Si2CGe (space group P63mc, no. 186), (10-10) facet, 5.9 Å film by PBE+D3(BJ) (remark: doubtful: it includes the strain energy of another functional's geometry) -> surface energy 0.99 J/m²
Cd5S4Se (space group R3m, no. 160), (11-20) facet, 4.2 Å film by DFT (PBE) -> surface energy 0.26 J/m²
FeMn (space group P4/mmm, no. 123), (110) facet, 3.4 Å film by DFT (PBEsol) (remark: doubtful) -> surface energy 3.72 J/m²
In (space group I4/mmm), (001) surface, 8.6 Å film by PBE+D3(BJ) (remark: doubtful: it includes the strain energy of another functional's geometry) -> surface energy 0.65 J/m²; vs measured: In (I4/mmm): mean surface energy = 0.674 J/m² (high temperature, near melting point)